## Ga₂TaPO₈ (Cmmm), at a pressure of 6 GPa
r²SCAN results
B0: 267 GPa

## SrW₂O₆ (C2/m)
PET-MAD-S 1.6 (machine-learned potential) results
B0: 112 GPa

## Co₆Pt₂SiGe₃ (P3m1)
PET-OMat-S (machine-learned potential) results
B0: 156 GPa

## TaW₂N₃ (R32)
r²SCAN results
B0: 386 GPa